Calculated properties

crystal  symmetry  case  theory  remark  result
hydroxylated wurtzite ZnO(0001), with 5.6 bridging OH per nm²  -  ordered monolayer of the silanetriol C10H7F17O3Si (O-H* + R-Si(OH)3 → O-Si(OH)2R* + H2O, R = 1H,1H,2H,2H-perfluorodecyl)  BEEF-vdW on rev-vdW-DF2 geometries  not checked against measurements; the polar slab has an unscreened field; the silanes aren't cross-linked; a small difference, which magnifies errors; at one density or more, protons moved, so the layer isn't quite the equation's product; at one density or more, includes a rearrangement of the surface  reaction energy per added molecule (on going from 2.22 to 2.77 per nm², negative if favourable) -4.2 eV; reaction energy per added molecule (on going from 2.77 to 3.70 per nm², negative if favourable) -0.3 eV
fifth transition state in the aqueous cleavage of the Si-O bond of SiF3-OSiH3 (a cluster model of SiO2) by OH⁻  -  4 further explicit waters, etchant at 1 mol/L, associative path; at this point: Si-O breaks  B3LYP-D4/C-PCM  -  Si-O distance (bond to the leaving group) 2.334 Å; magnitude of the imaginary frequency 81 cm-1
interstitial H in amorphous In-Ga-Sn-Zn oxide (In:Ga:Sn:Zn = 2:1:1:2)  -  charge +1, as a hydroxyl whose O is bonded to Sn at 2.20 Å, Zn at 2.28 Å, In at 2.44 Å, with the next O 2.73 Å from H  r2SCAN  a learned potential made the glass; this method's wavenumbers just missed their lab check  harmonic O-H stretch wavenumber 3745 cm-1; O-H bond length 0.966 Å; Bader charge of H 0.55 e
amorphous Ga-Zn oxide (Ga:Zn = 1:5)  -  O atom (neighbours Ga at 1.88 Å (which has 4 O), Zn at 2.01 Å (4 O), Zn at 2.06 Å (4 O), Zn at 2.17 Å (4 O)), defect-free, quenched sample 1, 1 eV broadening, energy scale calibrated to ZnO's measured peak  r²SCAN with a full core hole  such values missed their lab check; a learned potential made the glass  onset of the O K-edge absorption (where the cross-section reaches 0.25 Mb) 532.32 eV; centroid of the O K-edge absorption (over 528 to 548 eV) 538.43 eV; peak energy of the O K-edge absorption (1st of 2 peaks) 534.3 eV; peak energy of the O K-edge absorption (2nd of 2 peaks) 537.4 eV
bare WC(0001), ending in W  -  ordered monolayer of the thiol C12H26S (R-SH → RS* + ½ H2, R = dodecyl), 5.47 molecules per nm², 2 per cell  optB88-vdW on rev-vdW-DF2 geometries  not checked against measurements; noisy by about 0.05 eV  work function of the uncoated surface 5.08 eV
lone Na adatom on a suspended 1H-MoS2 sheet, one layer thick, strained 6% in biaxial tension, with two nearest S vacancies on opposite surfaces  -  -  rev-vdW-DF2 on r²SCAN+rVV10 geometries  the same calculation in r2SCAN+rVV10 missed its lab check  binding energy (at its deepest site, against the free atom, positive if bound) 2.44 eV; energy relative to an adatom on the pristine sheet (at its deepest site) -0.40 eV
gaseous Ni(MeCp)(allyl)  -  name: (allyl)(methylcyclopentadienyl)nickel  r²SCAN-D4//ωB97X-D3(BJ)  not checked against measurements; this method's vertical and adiabatic electronic energies are in an impossible order, so at least one is poor  adiabatic ionization energy (the cation is rearranged) 7.17 eV
gaseous InMe(tBu)  -  name: (tert-butyl)(methyl)indium  binary-encounter-Bethe (BEB) theory on G0W0 levels//ωB97X-D3(BJ)  not checked against measurements  total electron-impact ionization cross section at 50 eV 19.7 Å²; total electron-impact ionization cross section at 70 eV 20.6 Å²; total electron-impact ionization cross section at 100 eV 19.8 Å²; total electron-impact ionization cross section at 200 eV 15.6 Å²; total electron-impact ionization cross section at 500 eV 9.21 Å²; total electron-impact ionization cross section at 1000 eV 5.61 Å²
otherwise hydrogen-covered InN(0001) surface  -  reaction OH* + H* → O* + H2(g) (elimination from an adsorbed fragment; the group's H leaves with the other site's H) at two neighbouring top atoms (In-OH and In-H), H on three top atoms in four, 1.30 nm² cell  RPBE//r²SCAN+rVV10  not checked against measurements; the surface rearranged as it relaxed  reaction energy (to the separated products) 0.73 eV; reaction energy (to the adsorbed products, before desorption) 0.78 eV; desorption energy of the gaseous product -0.05 eV
the reaction HCOOH* → HCO* + OH* on Ru(0001) precovered with 3.1 Me-amd per nm²  -  1.59 nm² cell, Me-amd: N,N'-dimethylacetamidinate  RPBE//rev-vdW-DF2  an adsorbed state may be short-lived  reverse activation barrier from the separately adsorbed products 0.86 eV
Ga2O3 (amorphous)  -  Ga atom (bonded to 4 O at 1.83 to 1.85 Å), defect-free, quenched sample 8  HSE06 on r²SCAN geometries  such values missed their lab check; a learned potential made the glass  quadrupole coupling C_Q of ⁷¹Ga 15.2 MHz
titanium (Ti)  P6_3/mmc, #194  vacancy-mediated La diffusion, on Ti's site, paired with a vacancy of Ti  optB86b-vdW on r²SCAN geometries  the same calculation in r2SCAN missed its lab check on differences between solutes  activation energy of diffusion with equilibrium vacancies 2.26 eV; activation energy of diffusion at a fixed vacancy concentration 0.08 eV
atomic Cl adsorbed on Ni/Si-terminated NiSi(111) precovered with 1.9 Me-amd per nm²  -  1.54 nm² cell, Me-amd: N,N'-dimethylacetamidinate  rev-vdW-DF2  this method missed its lab check on clean surfaces; the layer rearranges into a higher form than its reference, and a lower one may exist; the search may have missed a lower arrangement of the layer  adsorption energy (negative if bound) -3.71 eV
c-boron nitride  -  C-vacancy pair (C_B–V_N), charge +1, spin 1/2, about C3v symmetry, nucleus: N with 4 B at 1.52 to 1.57 Å, 4.09 Å from the atom with the most spin, mean of 3 alike  HSE06  -  net p spin on the atom (in its PAW sphere) 0.009 electrons
zirconium nitride (ZrN)  Fm-3m, #225  in compression along [111], other stresses relaxed  RPBE  -  true compressive stress (at 0.8% compressive strain) 2.38 GPa; true compressive stress (at 2% compressive strain) 6.02 GPa; true compressive stress (at 4% compressive strain) 12.3 GPa; true compressive stress (at 6% compressive strain) 19.1 GPa; true compressive stress (at 8% compressive strain) 26.1 GPa; true compressive stress (at 10% compressive strain) 32.5 GPa
ferromagnetic Ni(100) with one Ni atom at a depth of 3.4 Å replaced by Ga  -  -  rev-vdW-DF2  this method missed its lab check on pure metals  substitution energy (Ga taken from gaseous GaH3 minus 3/2 H2, Ni returned to ferromagnetic solid Ni) -2.50 eV; segregation energy (from the like site 5.2 Å deep, negative if this site is favored) 0.03 eV